DFT results

crystal & symmetry & case & functional & CBM depth below vacuum [eV] \\
\hline
GaAl$_{4}$PAs$_{4}$ & Cm & (0 1 0) facet, 8.0 Å thick film & DFT (PBEsol) & 4.28 \\